Computed values

With DFT (r2SCAN), we obtain for L10 NbIr a mean density of states in a window of roughly ±0.4 eV centred on EF of 0.794 states/eV per atom.
With rev-vdW-DF2, we obtain for monoclinic Hf2ZrTi3N6 (C2/m, #12) (+0.8% uniaxial strain parallel to [100]) a mean density of states in a window of roughly ±0.4 eV centred on EF of 0.401 states/eV per atom.